near-interfacial H_i defect in an a-HfO2/a-InGaZn4O7 stack (5.8 Å into the amorphous HfO2 from interface 2, bonded to 1 O at charge +1, bonded to 2 Hf at charge -1) was studied in HSE (remark: one site in one model; one charge is only metastable; its depth differs with its charge; this method missed its lab check), where its +1/0 trap level above the valence band edge of amorphous InGaZn4O7 equals 5.99 eV, its trap depth below the conduction band of amorphous InGaZn4O7, +1/0 transition equals -3.51 eV, its +1/0 trap level above the valence band edge of amorphous HfO2 equals 5.84 eV, its trap depth below the conduction band of amorphous HfO2, +1/0 transition equals -0.29 eV, its +1/-1 trap level above the valence band edge of amorphous InGaZn4O7 equals 4.02 eV and its trap depth below the conduction band of amorphous InGaZn4O7, +1/-1 transition equals -1.55 eV.

near-interfacial H_i defect in an a-Al2O3/a-InGaZn4O7 stack (1.5 Å into the amorphous Al2O3 from interface 2, bonded to 1 O at charge +1, bonded to 2 In at charge -1) was studied in TASK (remark: one site in one model; one charge is only metastable; its depth differs with its charge; the same calculation in HSE06 missed its lab check), where its +1/-1 trap level above the valence band edge of amorphous InGaZn4O7 equals 2.54 eV.